First-principles data

- tetragonal SrTe3 (space group P-42_1m), at 1 GPa: DFT (LDA) average volume per atom 29.7 Å3/atom
- monoclinic MgLaCuAsP (space group Cm): hybrid DFT (HSE06) theoretical band gap E_g 0.99 eV
- orthorhombic K2PdS2 (space group Cmc2_1): DD-RSH-CAM theoretical band gap E_g 3.14 eV
- triclinic Al4Se4BrClI2 (space group P1), on the lattice of Al4Te4BrClI2: vdW-DF2 (remark: doubtful) harmonic mean of the directional hole effective masses 1.158 m_0